{"compound": "hydroxylated (1̄11) surface of monoclinic HfO₂ with 2.3 terminal and 2.3 bridging OH groups per nm²", "system": "surface Hf atom (bonded to 6 O, and to Se of the adsorbate; 1.8 Å below the adsorbate-free surface's top heavy atom) beside intact adsorbed H2Se, coverage 0.76 per nm²", "method": "PBEsol ΔSCF on r2SCAN+rVV10 geometries", "remark": "its lab check passed, but had no case like this; its calibration, in a metal, may not carry over; at best metastable, as a reacted form is lower; less sure for a transition metal in a compound", "core-level Hf 4f7/2 binding energy (from the vacuum level of the adsorbate-free surface, calibrated to one measured line) [eV]": 21.09}